According to HSE06 on r2SCAN geometries, an O atom (bonded to 2 In and 1 Zn; 3.54 Å from the defect) at interstitial H (charge +1; as a hydroxyl; nearest metals In at 2.6 Å, In at 2.6 Å, Ga at 2.8 Å, Zn at 3.1 Å and In at 3.1 Å) in low-density amorphous InGaZnO4 (5.53 g/cm³) (remark: such values missed their lab check; a learned potential made the glass; includes a lasting rearrangement of the glass) has a quadrupole coupling C_Q of ¹⁷O of 5.70 MHz.